(110)-oriented AgAuScY surface in F$\bar{4}$3m, 4.9 Å film
functional: DFT (PBEsol)
electron work function: 3.38 eV

(101)-oriented Cu$_2$SiSe$_4$ surface in I$\bar{4}$2m, 18.9 Å film
functional: r2SCAN meta-GGA
density of states within about 0.2 eV of the Fermi energy: 0.748 states/eV per atom

Ir$_2$LaO$_6$ in P$\bar{3}$1m
functional: r2SCAN meta-GGA
density of states within about 0.4 eV of the Fermi energy: 0.439 states/eV per atom
degree of spin polarisation around E$_F$: -41.70 %
largest on-site spin moment: 0.883 μB

CuNiCo$_2$ in P3m1
functional: EAM (force field)
elastic stiffness coefficient c$_{44}$: 54.97 GPa
Hill-averaged Poisson ratio: 0.314
longitudinal wave velocity of the polycrystalline aggregate: 5.264 km/s
polycrystalline transverse sound velocity: 2.740 km/s
Debye temperature from elastic wave velocities: 407.2 K

Cu2NiGeO5 in C2/m
functional: r2SCAN meta-GGA
largest on-site spin moment: 1.695 μB

SrCa2Zn2 in I4/mmm, (100) surface, 7.4 Å film
functional: r2SCAN meta-GGA
mean NN distance: 2.895 angstrom
film thickness (nucleus to nucleus): 5.351 angstrom
shortest interatomic contact: 2.406 angstrom

Nb$_2$ZrCN$_2$ in P$\bar{3}$m1
functional: r2SCAN meta-GGA
a-axis lattice constant: 3.185 angstrom
cell parameter along the c axis: 7.761 angstrom
ρ: 7.721 g/cm3
mean NN distance: 2.231 angstrom
shortest interatomic contact: 2.204 angstrom

Al$_2$Se$_3$, (110)-oriented slab, about 7 Å thick, with S for the outermost Se
functional: mBEEF
calculated band-gap energy: 3.53 eV

Nb2Ti3C5 in C2/m, (100) surface, 8.9 Å film
functional: r2SCAN meta-GGA
mean NN distance: 2.069 angstrom
film thickness (nucleus to nucleus): 7.691 angstrom
shortest interatomic contact: 1.995 angstrom

(001)-oriented Al$_5$Ru$_6$Mo surface in Immm, 12.7 Å film
functional: HSE06 hybrid DFT
remark: doubtful: it includes the strain energy of another functional's geometry
surface energy: 2.50 J/m2

Ca$_4$N$_2$ClI in R$\bar{3}$m, neutral iodine vacancy, 32-atom cell
functional: DFT-LDA
remark: doubtful: the moment doesn't fit the electron count, so bands are partly filled on this k-mesh
total spin magnetic moment of the cell: 0.556 μB
largest on-site spin moment: 0.009 μB

Nb$_2$ZrHfN$_4$ in P3m1
functional: r2SCAN meta-GGA
ΔH$_f$: -1.56 eV atom⁻¹

TiAs in P213, (001) surface, 12.5 Å film
functional: r2SCAN+SOC
remark: doubtful: it includes the strain energy of another functional's geometry
surface energy: 1.12 J/m2

RuTiSr$_2$O$_6$ in Fm$\bar{3}$m, neutral ruthenium vacancy, 40-atom cell
functional: r2SCAN meta-GGA
density of states within about 0.4 eV of the Fermi energy: 0.180 states/eV per atom
degree of spin polarisation around E$_F$: 65.80 %
total spin magnetic moment of the cell: 7.956 μB
largest on-site spin moment: 1.646 μB

ordered Mg$_{0.2}$Cd$_{0.8}$O, (001)-oriented slab, about 9 Å thick
functional: vdW-DF3-opt1
calculated band-gap energy: 0.27 eV

(111)-oriented SnCu$_3$ surface in Pm$\bar{3}$m, 4.4 Å film
functional: DFT (PBEsol)
density of states within about 0.2 eV of the Fermi energy: 0.515 states/eV per atom

Hg$_4$MgSTe$_4$ in Imm2, neutral sulfur vacancy, 50-atom cell, from the pure elements
functional: SCAN+rVV10
remark: doubtful: it includes the strain energy of another functional's geometry
formation energy E$_f$: 1.68 eV

CuCoSnS4 in Imma, Fe substituting for Co, 1 in 4
functional: DFT (PBEsol)
calculated energy gap between occupied and unoccupied states: 0.000 eV

Mg6Pd5Sn in Immm, (010) surface, 10.0 Å film
functional: HSE06 hybrid DFT
electron work function: 3.28 eV

(110)-oriented Au$_4$Ca$_5$Ge surface in P4/mmm, 5.0 Å film
functional: DFT (PBEsol)
surface energy: 0.68 J/m2

HfTiCu in P4/nmm, (110) surface, 4.3 Å film
functional: DFT (PBEsol)
electron work function: 4.07 eV

Ru3Co2NiCu2 in C222
functional: DFT (PBEsol)
density of states within about 0.4 eV of the Fermi energy: 1.340 states/eV per atom
degree of spin polarisation around E$_F$: -14.16 %
largest on-site spin moment: 1.002 μB

(100)-oriented PtK$_2$Sb$_2$ surface in Cmcm, 13.8 Å film
functional: DFT (PBEsol)
IP: 2.82 eV

Pt5Ni4Cu in P4/mmm, (110) surface, 5.7 Å film
functional: HSE06 hybrid DFT
calculated band-gap energy: 0.00 eV

Ti2WC2 in R3m, Hf substituting for Ti (3-fold site), 1 in 14
functional: PET-OMat-S (machine-learned potential)
ΔE$_{sub}$: 0.18 eV

FeCo3 in R-3m, (11-20) surface, 3.7 Å film
functional: DFT (PBEsol)
mean NN distance: 2.315 angstrom
film thickness (nucleus to nucleus): 2.400 angstrom
shortest interatomic contact: 2.223 angstrom

(11$\bar{2}$0)-oriented SnPbO$_3$ surface in R$\bar{3}$c, 5.8 Å film
functional: DFT (PBEsol)
IP: 4.85 eV

In$_6$NP$_4$As in R3
functional: HSE06 hybrid DFT
conduction-band effective mass: 0.05 m₀

(100)-oriented CuScB surface in Cmcm, 5.1 Å film
functional: DFT-LDA
remark: doubtful
density of states within about 0.2 eV of the Fermi energy: 0.601 states/eV per atom

Ag$_4$Pt$_3$ in R3, magnesium dopant on a silver site (site 1 of 2), 1 in 16
functional: r2SCAN+SOC
remark: doubtful: it includes the strain energy of another functional's geometry
ΔE$_{sub}$: -1.50 eV

Co$_6$IrCu$_2$Ru$_6$ in Cm
functional: r2SCAN meta-GGA
remark: not the ground state
density of states within about 0.4 eV of the Fermi energy: 1.093 states/eV per atom
degree of spin polarisation around E$_F$: -12.62 %
largest on-site spin moment: 1.919 μB

Ni$_2$TaP$_2$, (11$\bar{2}$0)-oriented slab, about 15 Å thick (on the ordered crystal's own axes), with Co for the outermost Ni
functional: DFT (PBEsol)
net magnetic moment μ: 0.04 μ_B/atom